Computed values

amorphous SiO2 with 4.1 × 10¹⁴ OH groups/cm², reaction O-H* + O-Si(OH)3* → (O)2Si(OH)2* + H2O (condensation; following O-H* + SiCl4 → O-SiCl3* + HCl and then O-SiCl3* + H2O → O-SiCl2(OH)* + HCl and then O-SiCl2(OH)* + H2O → O-SiCl(OH)2* + HCl and then O-SiCl(OH)2* + H2O → O-Si(OH)3* + HCl; the grafted Si is bonded to one O of the surface), simulation cell of area 1.45 nm² by transition-state theory on rev-vdW-DF2//r²SCAN+rVV10 (remark: not checked against measurements; one patch of a glass that a learned potential made) => log10 of the rate constant of crossing the barrier in s⁻¹ (100 °C) -1.8, log10 of the rate constant of crossing the barrier in s⁻¹ (200 °C) 1.1, log10 of the rate constant of crossing the barrier in s⁻¹ (300 °C) 2.9, log10 of the rate constant of crossing the barrier in s⁻¹ (400 °C) 4.2